Simulation summary

Crystal  Symmetry  Case  Method  Remark  Result
Ca4As2ClBr  No. 10  -  DFT (PBEsol)  doubtful  orientationally averaged electronic relative permittivity ε_r,∞ 6.173; long-wavelength refractive index n_∞ averaged over polarisation directions 2.485
MgCdSn2O6  No. 6  -  DFT (PBEsol)  -  orientationally averaged electronic relative permittivity ε_r,∞ 4.011; long-wavelength refractive index n_∞ averaged over polarisation directions 2.003
CdZn2Te3  Cc  -  DFT (PBEsol)  doubtful  orientationally averaged electronic relative permittivity ε_r,∞ 9.098; long-wavelength refractive index n_∞ averaged over polarisation directions 3.016
Zn4S2SeTe  No. 6  -0.8% uniaxial strain along [100]  r²SCAN+D3(BJ)  -  orientationally averaged electronic relative permittivity ε_r,∞ 6.253; long-wavelength refractive index n_∞ averaged over polarisation directions 2.501
InGa2AlO6  No. 1  -  DFT (PBEsol)  -  orientationally averaged electronic relative permittivity ε_r,∞ 4.241; long-wavelength refractive index n_∞ averaged over polarisation directions 2.059
MgSnO3  No. 63  -  DFT (PBEsol)  -  orientationally averaged electronic relative permittivity ε_r,∞ 4.257; long-wavelength refractive index n_∞ averaged over polarisation directions 2.063
FrScO2  No. 194  -  SG4  -  orientationally averaged electronic relative permittivity ε_r,∞ 4.978; long-wavelength refractive index n_∞ averaged over polarisation directions 2.231; Δn (n_e − n_o) -0.127
Rb3KBr4F4  No. 38  -  DFT (PBEsol)  -  orientationally averaged electronic relative permittivity ε_r,∞ 2.857; long-wavelength refractive index n_∞ averaged over polarisation directions 1.690
LaInSe2  Pmn21  -  DFT (PBEsol)  doubtful  orientationally averaged electronic relative permittivity ε_r,∞ 13.31; average κ_L at 300 K 1.588 W/m-K; κ_l,avg (300 K, no isotope scattering) 1.594 W/m-K; long-wavelength refractive index n_∞ averaged over polarisation directions 3.648
MgZn2C3N6  C2/m  -  DFT (PBEsol)  doubtful: it relaxed to a cell whose proportions differ from the given one's by over 8%  orientationally averaged electronic relative permittivity ε_r,∞ 4.395; average κ_L at 300 K 5.401 W/m-K; κ_l,avg (300 K, no isotope scattering) 5.424 W/m-K; long-wavelength refractive index n_∞ averaged over polarisation directions 2.096
Ba5Sb2P2  No. 9  -  r2SCAN meta-GGA  doubtful  orientationally averaged electronic relative permittivity ε_r,∞ 8.805; long-wavelength refractive index n_∞ averaged over polarisation directions 2.967
SrGaAlTe2S2  No. 30  -  r2SCAN meta-GGA  -  orientationally averaged electronic relative permittivity ε_r,∞ 5.517; long-wavelength refractive index n_∞ averaged over polarisation directions 2.349